DFT results

| Formula | Space group | Case | Theory | Remark | Result |
|---|---|---|---|---|---|
| FeCo2InN | P4/mmm | - | hybrid DFT (HSE06) | - | electronic density of states near the Fermi level (within about 0.2 eV) 0.172 states/eV per atom; spin polarization near the Fermi level -30.38 %; max. atomic spin moment m_s 2.513 μ_B |
| TaCoNiPt | #216 | - | BLYP | - | electronic density of states near the Fermi level (within about 0.2 eV) 0.702 states/eV per atom; mean magnitude of the group velocity on the Fermi surface 2.950 10⁵ m/s |
| Cu7Pb | Fm-3m | - | rSCAN | - | electronic density of states near the Fermi level (within about 0.2 eV) 0.283 states/eV per atom |
| V5S4 | #87 | [001] axis strained by +1%, remaining dimensions unchanged | MS-B86bl | - | electronic density of states near the Fermi level (within about 0.2 eV) 0.621 states/eV per atom |
| SrAu2Ga2 | #129 | - | DFT-LDA | - | electronic density of states near the Fermi level (within about 0.2 eV) 0.436 states/eV per atom |
| BaMoSbO6 | #149 | - | LAK | - | electronic density of states near the Fermi level (within about 0.2 eV) 0.301 states/eV per atom |
| MoS2 | #166 | - | rev-vdW-DF2 | - | electronic density of states near the Fermi level (within about 0.2 eV) 0.432 states/eV per atom; mean magnitude of the group velocity on the Fermi surface 3.741 10⁵ m/s |
| V5Mo | #164 | - | DFT-LDA | - | electronic density of states near the Fermi level (within about 0.2 eV) 1.404 states/eV per atom |
| Pd3CoPtNi5 | #6 | at the lattice parameters of Fe3CoPtNi5 | BEEF-vdW | - | electronic density of states near the Fermi level (within about 0.2 eV) 1.261 states/eV per atom; spin polarization near the Fermi level -65.11 %; max. atomic spin moment m_s 1.794 μ_B |
| ZrSnSe2Te2 | #164 | at the lattice parameters of ZrPtSe2Te2 | rev-vdW-DF2 | - | electronic density of states near the Fermi level (within about 0.2 eV) 0.250 states/eV per atom |
| YCoIn5 | #123 | - | DFT-LDA | - | electronic density of states near the Fermi level (within about 0.2 eV) 0.368 states/eV per atom |
| Si2CGe | #12 | - | DFT (PBEsol) | doubtful: a label or description may not fit the structure that was computed | electronic density of states near the Fermi level (within about 0.2 eV) 0.263 states/eV per atom |
| NiIrGe2 | P21/m | - | HISS+SOC | - | electronic density of states near the Fermi level (within about 0.2 eV) 0.225 states/eV per atom |
| Ti4PbSiN2 | #10 | - | rev-vdW-DF2 | - | electronic density of states near the Fermi level (within about 0.2 eV) 0.693 states/eV per atom |
| Nb3Au2 | I4/mmm | - | hybrid DFT (HSE06) | - | electronic density of states near the Fermi level (within about 0.2 eV) 0.529 states/eV per atom |
| VReFe4 | #216 | - | optB88-vdW | doubtful | electronic density of states near the Fermi level (within about 0.2 eV) 1.607 states/eV per atom; spin polarization near the Fermi level -1.75 %; max. atomic spin moment m_s 1.574 μ_B |
| Yb2AgAuIn4 | #38 | uniaxial strain ε = -1.5% along [010] | hybrid DFT (HSE06) | doubtful | electronic density of states near the Fermi level (within about 0.2 eV) 0.257 states/eV per atom |
| La2Ag4Al3Si | #115 | - | OFR2 | doubtful | electronic density of states near the Fermi level (within about 0.2 eV) 0.595 states/eV per atom |
| LaPdO4 | #2 | - | optB88-vdW | - | electronic density of states near the Fermi level (within about 0.2 eV) 0.615 states/eV per atom |
| V3NbRu2 | #123 | - | DFT (PBEsol) | - | electronic density of states near the Fermi level (within about 0.2 eV) 1.114 states/eV per atom; G_H 72.98 GPa; E_Hill 198.9 GPa; stiffness matrix element C11 346.6 GPa; stiffness matrix element C12 214.2 GPa; stiffness matrix element C13 167.9 GPa |
| ZnRhTe | #216 | at the lattice parameters of MnRhTe | hybrid DFT (HSE06) | - | electronic density of states near the Fermi level (within about 0.2 eV) 0.368 states/eV per atom; mean magnitude of the group velocity on the Fermi surface 8.228 10⁵ m/s |
| half-Heusler MgCuSb | #216 | (001) in-plane biaxial strain of +3% | DFT-LDA | - | electronic density of states near the Fermi level (within about 0.2 eV) 0.158 states/eV per atom; mean magnitude of the group velocity on the Fermi surface 6.471 10⁵ m/s; strain energy 12.33 meV per atom; mean in-plane stress σ_∥ (positive = tensile) 3.251 GPa |
| Mn4C2PSe | P-6m2 | - | DFT (PBEsol) | - | electronic density of states near the Fermi level (within about 0.2 eV) 0.599 states/eV per atom; spin polarization near the Fermi level -26.35 %; G_H 53.03 GPa; E_Hill 146.1 GPa; stiffness matrix element C11 327.9 GPa; stiffness matrix element C12 125.8 GPa |
| PdNiCuSn | #47 | - | N12 | - | electronic density of states near the Fermi level (within about 0.2 eV) 0.444 states/eV per atom; mean magnitude of the group velocity on the Fermi surface 5.847 10⁵ m/s |
| AuAg2Se2 | #12 | at the lattice parameters of AuAg2S2 | DFT (PBEsol) | - | electronic density of states near the Fermi level (within about 0.2 eV) 0.425 states/eV per atom |
| Y2Pt4ZnGa3 | #115 | [110] axis strained by -3.6%, remaining dimensions unchanged | mBEEF | - | electronic density of states near the Fermi level (within about 0.2 eV) 0.387 states/eV per atom; strain energy 14.93 meV per atom; applied uniaxial stress (σ > 0 for tension) -7.832 GPa |
| Sc2Nb2Fe2SiGe3 | #8 | (100) in-plane biaxial strain of -1.5% | DFT (r2SCAN) | - | electronic density of states near the Fermi level (within about 0.2 eV) 0.634 states/eV per atom; strain energy 6.170 meV per atom; mean in-plane stress σ_∥ (positive = tensile) -4.270 GPa |
| LaCuO3 | R-3c | -3% uniaxial strain along [0001], other dimensions held | DFT (r2SCAN) | - | electronic density of states near the Fermi level (within about 0.2 eV) 0.244 states/eV per atom; strain energy 10.82 meV per atom; applied uniaxial stress (σ > 0 for tension) -9.844 GPa |
| Ir3PtMn | #160 | under 2.5 GPa | DFT (r2SCAN) | - | electronic density of states near the Fermi level (within about 0.2 eV) 0.955 states/eV per atom; spin polarization near the Fermi level 8.77 %; max. atomic spin moment m_s 3.591 μ_B |
| MnP-type ZrTe | #62 | under 1 GPa | DFT-LDA | - | electronic density of states near the Fermi level (within about 0.2 eV) 0.430 states/eV per atom |
| WIrNi4 | #216 | (001)-plane biaxial strain: -1.5%, cell clamped out of plane | optB88-vdW | - | electronic density of states near the Fermi level (within about 0.2 eV) 1.012 states/eV per atom |
| HfScIr2 | Fm-3m | - | HSE03 | - | electronic density of states near the Fermi level (within about 0.2 eV) 0.695 states/eV per atom; mean magnitude of the group velocity on the Fermi surface 5.232 10⁵ m/s |